Task: estimate the LAK on r2SCAN geometries result for an O atom (bonded to 2 In and 1 Ga at 1.82 to 2.21 Å) in a-InGaZnO4 cooled at a rate of 270 × 10¹² K/s (pristine structure from quench run 7) (remark: such values missed their lab check; a learned potential made the glass).
Answer: quadrupole coupling C_Q of ¹⁷O 3.56 MHz